DFT results

[DFT-PBEsol] Ba4YLu3O10 (barium yttrium lutetium oxide) (#5): compression modulus = 95 GPa